Formula	Space group	Method	Remark	Formation energy [eV per atom]
TaAsO	P2_1/c	SCAN	doubtful: it includes the strain energy of another functional's geometry	-1.36